[r2SCAN] rock-salt NbC (Fm-3m): phonon-limited resistivity at 300 K along the best direction in r2SCAN = 23.32 μΩ cm
[HSE06] monoclinic O8 Sn1 Ti3 (P2): calculated least direct gap = 4.20 eV